According to DFT-PBEsol, As_S (site 2 of 5) in ordered PbS0.625Se0.375 (Pm) (1 in 10) has a calculated electronic gap between occupied and empty levels of 0.000 eV.

At the WC level, N_C (site 1 of 2) in Ti5ZrC6 (C2/m) (1 in 18) (remark: doubtful: it includes the strain energy of another functional's geometry) shows an energy of substitution of -2.67 eV.

According to HLE16, Sb_Zn in ZnHgMg2S4 (I-42m) (1 in 5) has a largest on-site spin moment of 0.309 μ_B.

According to DFT-HSE06, the FePtO2 (11-20) surface (R-3m) (5.6 Å film) has an E_vac − E_VBM of 5.19 eV.